First-principles data

LiTlHgTe2(001) surface (space group C2/m), 9.1 Å thin film / HSE06 hybrid DFT / VBM depth below vacuum 5.1 eV
hexagonal close-packed magnesium, substitutional lead atom, sublattice concentration 1/36 / DFT-LDA (remark: doubtful: it includes the strain energy of another functional's geometry) / energy of substitution -0.5 eV
AuCu4In (space group F-43m), substitutional silver on the indium site, sublattice concentration 1/4 / r2SCAN meta-GGA / a-axis length 6.941 Å / average bond length at the dopant site (16 nearest neighbors) 2.893 Å / relative change in volume per atom -0.889 %
Mo6BiSe8 (space group R-3), substitutional sulfur on the selenium site (4-fold site), sublattice concentration 1/16 / DFT (PBEsol) / electronic density of states near the Fermi level (within about 0.4 eV) 0.423 states/eV per atom
In4AlP4Sb (space group Cm), neutral In vacancy (site 2 of 4), 30-atom cell, from the pure elements / r2SCAN meta-GGA / energy of formation 4.1 eV
Fe3Ir (space group Pmmn), (100) surface, 6.0 Å film / r2SCAN meta-GGA (remark: doubtful) / surface energy per unit area 2.1 J m-2
Cs2MoOBr5 (space group I4mm) / r2SCAN meta-GGA / reciprocal of the direction-averaged inverse hole effective mass 2.434 m0 / largest on-site spin moment 0.475 Bohr magnetons
Ba2CdTeO6(110) surface (space group Fm-3m), 5.9 Å thin film / DFT (PBEsol) / VBM depth below vacuum 5.7 eV
CoPt2Cu(11-20) surface (space group R3m), 5.3 Å thin film / HSE06 hybrid DFT / electronic density of states near the Fermi level (within about 0.2 eV) 0.294 states/eV per atom / spin polarization near E_F -11.07 % / largest on-site spin moment 2.384 Bohr magnetons
Ba3Mg2Cu2Sb4 (space group P-3m1), Sr substituting for Ba (12-fold site), 1 in 12 / DSH / calculated largest energy gap near the Fermi level 0.772 eV / calculated energy gap between occupied and unoccupied states 0.772 eV
Ta2MoCrN4 (space group P-6m2) / DFT (PBEsol) / B_0 356 GPa
BaZnBiSb(100) surface (space group I4/mmm), 9.1 Å thin film / HISS / calculated E_g 0.0 eV
Sr4Se3Te (space group I4/mmm) / DFT (PBEsol) / B_0 43 GPa
ZrTa5C6(010) surface (space group Cmmm), 6.7 Å thin film / r2SCAN meta-GGA / electronic density of states near the Fermi level (within about 0.2 eV) 0.327 states/eV per atom
RhAgTe4 (space group P2/m), (100) surface, 5.1 Å film / r2SCAN meta-GGA / electronic density of states near the Fermi level (within about 0.2 eV) 0.767 states/eV per atom
TiPdNiAl(110) surface (space group F-43m), 12.8 Å thin film / r2SCAN meta-GGA / surface energy per unit area 1.7 J m-2
In2Al5As7 (space group Cm), neutral aluminum vacancy defect (site 5 of 5), 42-atom supercell, elemental reference states / DFT (PBEsol) / energy of formation 3.8 eV
Ti3Co2Si3 (space group Cmcm) / HSE06 hybrid DFT / calculated E_g 0.0 eV
SrMg2P2 (space group P-3m1), (11-20) surface, 10.7 Å film / r2SCAN meta-GGA / surface energy per unit area 1.0 J m-2
Ti3Sn(110) surface (space group Cmcm), 15.0 Å thin film / r2SCAN+D3(BJ)+SOC (remark: doubtful: it includes the strain energy of another functional's geometry) / surface energy per unit area 2.0 J m-2
SrMo3W3S8 (space group P1) / r2SCAN meta-GGA (remark: doubtful: the cells may differ in a second way, such as a distortion that only some of them made, so their differences needn't come from the stated change) / average nearest-neighbour interatomic distance 2.448 Å / a-axis length 6.576 Å / unit-cell parameter b 6.622 Å / c lattice constant 6.685 Å / average bond length from Mo to its 9 closest atoms 2.583 Å / average bond length from W to its 9 closest atoms 2.568 Å
cadmium telluride(010) surface (space group Pbca), 18.4 Å thin film / rVV10 / VBM depth below vacuum 5.4 eV; vs experimental value: CdTe (F-43m): ionisation energy = 5.9 eV (photoemission threshold)
FeCo6Pd (space group P3m1) / HSE06 hybrid DFT / largest on-site spin moment 3.061 Bohr magnetons
SrCaNI(11-20) surface (space group R-3m), 3.9 Å thin film / HISS / calculated lowest direct bandgap 2.226 eV
tetragonal silver gallium sulfide / r2SCAN meta-GGA / formation energy per atom -0.6 eV per atom; vs experimental value: formation enthalpy = -302.8 kJ/mol (298 K, EMF)
titanium monosilicide (space group Cmmm) / PBEsol+DMFT / max. long-lived d moment (PM state) 0.074 Bohr magnetons / largest unscreened (instantaneous) d-shell local moment 1.618 Bohr magnetons
Sc4RhPdGa2 (space group R-3m), neutral rhodium vacancy defect, 32 atoms per supercell / HISS / electronic density of states near the Fermi level (within about 0.4 eV) 0.403 states/eV per atom
In2Ga5Sb7 (space group P1), neutral gallium-on-indium antisite defect (site 1 of 2), 28-atom supercell, elemental reference states / HSE06 hybrid DFT (remark: doubtful: it includes the strain energy of another functional's geometry) / energy of formation -0.1 eV
TiV5Sb2 (space group P-4m2), neutral V vacancy (site 1 of 2), 32-atom cell / r2SCAN+SOC / electronic density of states near the Fermi level (within about 0.4 eV) 0.955 states/eV per atom
ScZr2Zn5(100) surface (space group I4/mmm), 6.6 Å thin film / r2SCAN meta-GGA / surface energy per unit area 1.6 J m-2
Ir2NiGe4(110) surface (space group C2/m), 10.1 Å thin film / r2SCAN meta-GGA / surface energy per unit area 1.5 J m-2
Mn3Ni(100) surface (space group I4/mmm), 7.0 Å thin film / PET-OMat-S (machine-learned potential) / surface energy per unit area 2.4 J m-2